a Si dangling bond (backed by two Si and one O) near the interface of HfO2/SiO2 on Si(001), 0.6 Å into the Si from interface 1, the upper (001) face of Si against SiO2, total charge 0, reaction: Si-H + NH3 → Si-NH2 + H2 by HISS (remark: one path at one site in one model; not checked against measurements) => initial-state energy relative to the isolated neutral passivated site and gas-phase NH₃ 0.52 eV, energy of the transition state with respect to a lone neutral passivated site and a free NH₃ molecule 2.24 eV, E_final − [E(isolated neutral passivated site) + E(NH₃, gas)] 0.53 eV
Si dangling bond backed by two C and one N near the nitrided SiO₂/4H-SiC(11-20) interface, 0.6 Å into the 4H-SiC from interface 1, total charge 0, reaction: Si-H + NH3 → Si-NH2 + H2 by HISS (remark: one path at one site in one model; not checked against measurements) => initial-state energy relative to the isolated neutral passivated site and gas-phase NH₃ 0.84 eV, E_final − [E(isolated neutral passivated site) + E(NH₃, gas)] 0.22 eV
a Si dangling bond (backed by two Ge and one Si) near the interface of HfO2/SiO2 on Si0.75Ge0.25(001) strained to Si, 0.6 Å into the Si0.75Ge0.25 from interface 4, the lower (001) face of Si0.75Ge0.25 against SiO2, total charge 0, reaction: Si-H + NH3 → Si-NH2 + H2 by HISS (remark: one path at one site in one model; the bonds that change differ from those named; an end point may not be fully relaxed; not checked against measurements) => initial-state energy relative to the isolated neutral passivated site and gas-phase NH₃ 0.79 eV
Si dangling bond back-bonded to three N atoms near the interface of Si₃N₄ on the polar faces of GaN, 5.1 Å into the amorphous Si3N4 from interface 2, the N face, (000-1), of GaN against Si3N4, total charge 0, reaction: among the atoms of Si-H + NH3, a step that breaks Si-H, Si-H and N-H and forms Si-H, Si-H and H-N by HISS (remark: one path at one site in one model; not checked against measurements) => initial-state energy relative to the isolated neutral passivated site and gas-phase NH₃ 0.72 eV, E_final − [E(isolated neutral passivated site) + E(NH₃, gas)] 0.72 eV